Calculated properties

rhombohedral germanium monotelluride (R3m, No. 160), polar rhombohedral, tensile loading along [2-1-10] with the other five stress components relaxed
functional: DFT (r2SCAN)
remark: past the first instability in r2SCAN
smallest germanium–tellurium separation at maximum stress between atoms that were neighbours at zero strain: 2.71 Å
d_max(Ge–Te) at peak stress over pairs that are neighbors at zero strain: 3.58 Å